Calculated properties

| Compound | Space group | Case | Functional | Result |
|---|---|---|---|---|
| zinc-blende BP(110) slab | F-43m, #216 | slab thickness = 11.3 Å | WC | CBM depth below vacuum 5.37 eV |
| Si2N2O | Cmc21 | B substituting for Si, 1 in 12 | DFT (PBEsol) | net spin magnetic moment per cell 0.990 Bohr magnetons; max. atomic spin moment m_s 0.174 Bohr magnetons |